We ran N12 on In5GaSb5As (space group P3m1) (+1.5% biaxial strain in the (0001) plane) and found that its V/N is 33.4 Å³/atom.
When TiNb2CrN4 (space group R3m) is calculated with PET-OMat-S (machine-learned potential), the G_Hill is 116.7 GPa, the E_VRH is 307.4 GPa, the elastic stiffness constant C11 is 440.6 GPa, the elastic stiffness constant C12 is 219.6 GPa, the elastic stiffness constant C13 is 213.7 GPa and the elastic stiffness constant C33 is 361.7 GPa.
When C11H17NO3 (space group P1) (uniaxial strain ∥ [001]: +1.5%) is calculated with r2SCAN+D3(BJ) (remark: doubtful), the directionally averaged hole effective mass (harmonic mean) is 4.592 m_e.
When Au3BiTe4 (space group C2/m) is calculated with GGA-PBEsol, the electronic density of states near the Fermi level (within about 0.2 eV) is 0.356 states/eV per atom.
We ran mBEEF on IrPTe (space group P21/c) and found that its directionally averaged hole effective mass (harmonic mean) is 0.340 m_e.
We ran PET-OMat-S (machine-learned potential) on Ba2ZnSeO6 (space group Fm-3m) and found that its lowest Γ-point phonon frequency excluding acoustic modes (imaginary reported as negative) is 105.1 1/cm.
We ran HSE06+D3 on CSe2 (space group Pa-3) (P = 3 GPa) and found that its enthalpy relative to the P42/mnm phase is -12.10 meV/atom.
We ran v2-sregTM on Ir2Pd2SbAs (space group P4mm) and found that its electronic density of states near the Fermi level (within about 0.2 eV) is 0.153 states/eV per atom.
We ran PET-OMAD-S (machine-learned potential) on Ta5MoSi8 (space group Amm2) and found that its formation energy per atom is -0.44 eV atom⁻¹.
We ran r2SCAN0 on vysotskite (PdS) (under uniaxial strain of +2.4% in the [100] direction, other dimensions fixed) and found that its computed minimum direct band gap is 1.909 eV. As measured, unstrained PdS (P42/m) has a band gap of 1.6 eV.
We ran vdW-DF-cx on Ti2TaCu6 (space group P6/mmm) and found that its computed band-gap energy is 0.00 eV.
We ran PET-MAD-S 1.6 (machine-learned potential) on In2GaSb3 (space group C2/m) (ordered variant in C2/m) and found that its formation energy per atom is 0.00 eV atom⁻¹.
We ran r²SCAN on BaMgYTaO6 (space group F-43m) and found that its CBM effective mass is 0.73 m_e.
We ran PET-OMat-S (machine-learned potential) on MnRu3Ga4 (space group P4/mmm) (using the MnFe3Ga4 cell parameters) and found that its bulk elastic modulus is 277 GPa.
We ran HISS on CdMn3Se2Te2 (space group R3m) (P = 1.5 GPa) (remark: not the ground state) and found that its total magnetic moment per atom is 1.88 Bohr magnetons per atom.
We ran HSE06+D3 on W2MoSe3STe2 (space group P1) (Cm configuration, 17% heteroatomic pairs) and found that its a is 17.18 angstrom, its b-axis length is 3.322 angstrom, its unit-cell edge length c is 7.071 angstrom, its density is 8.425 g/cm³ and its mean distance to the closest neighbouring atom is 2.510 angstrom.